First-principles data

According to r²SCAN+D3(BJ), the (010) surface of Cd4SeTe3 (space group Cm) (4.6 Å film) (remark: doubtful: it includes the strain energy of another functional's geometry) has a surface energy of 0.31 J/m².
According to r2SCAN, the (11-20) hexagonal CaFCl surface (space group P6_3/mmc) (9.8 Å film) has a surface energy of 0.66 J/m².
At the PBE level, the (0001) C40 TaSi2 surface (space group P6_222) (4.4 Å film) (remark: doubtful: it includes the strain energy of another functional's geometry) shows a surface energy of 2.23 J/m².
At the LDA level, the (100) rutile VO2 surface (space group P4_2/mnm) (11.3 Å film) shows a surface energy of 0.90 J/m².
According to PET-OMat-S (machine-learned potential), the (10-10) rhombohedral ordered Hf0.5Ti0.5C surface (space group R-3m) (3.7 Å film) has a surface energy of 2.74 J/m².
At the optB88-vdW level, the (110) tetragonal TiMoN surface (space group I4_1md) (4.4 Å film) (remark: doubtful: it includes the strain energy of another functional's geometry) shows a surface energy of 2.92 J/m².
At the PBE+D3(BJ) level, the (001) K2NiF4-type Ba2PbO4 surface (19.9 Å film) (remark: doubtful: it includes the strain energy of another functional's geometry) shows a surface energy of 0.73 J/m².
At the PBEsol level, the (11-20) rhombohedral ZnGePAs surface (space group R3m) (7.8 Å film) shows a surface energy of 0.70 J/m².
According to r2SCAN, the (100) surface of BaAl4 (space group I4/mmm) (11.3 Å film) (remark: doubtful: it includes the strain energy of another functional's geometry) has a surface energy of 0.82 J/m².
According to PBE, the (010) surface of RbKLa2Te4 (space group C2/m) (4.7 Å film) has a surface energy of 0.34 J/m².
At the SevenNet-l3i5+D3(BJ) (machine-learned potential) level, the (0001) rhombohedral InGaO3 surface (space group R-3) (4.7 Å film) shows a surface energy of 1.41 J/m².
At the RPBE level, the (10-10) surface of GaAl (space group R-3m) (8.3 Å film) (remark: doubtful: it includes the strain energy of another functional's geometry) shows a surface energy of 0.48 J/m².
At the RPBE level, the (110) tetragonal ZrSiO4 surface (space group I4_1/amd) (7.0 Å film) shows a surface energy of 1.03 J/m².
At the r2SCAN level, the (010) surface of ScIn2AlN4 (space group Cm) (8.5 Å film) shows a surface energy of 1.60 J/m².
At the r2SCAN level, the (10-10) hcp Ir surface (space group P6_3/mmc) (9.4 Å film) shows a surface energy of 2.37 J/m².
At the r²SCAN+rVV10 level, the (010) orthorhombic In2GaAsSb2 surface (space group Imm2) (19.9 Å film) (remark: doubtful: it includes the strain energy of another functional's geometry) shows a surface energy of 0.59 J/m².